PBE+D3(BJ) predicts that W4Se5Te3 (space group P3m1) has a cell volume per atom of 21.4 A^3/atom. LDA predicts that zinc-blende GaSb (space group F-43m) (+1% uniaxial strain along [111]) has a cell volume per atom of 28.3 A^3/atom.